Experimentally, Fe0.5Ni0.5 (alloy, Fm-3m) has an ordered moment of 2.6 μB (for Fe, neutron diffraction and magnetometry). With RPBE, we obtain for L10 NiFe (P4/mmm) a mean density of states in a window of roughly ±0.4 eV centred on EF of 0.691 states/eV per atom, a spin polarization near the Fermi level of -39.76 % and a maximum spin magnetic moment on a single atom of 2.664 Bohr magnetons.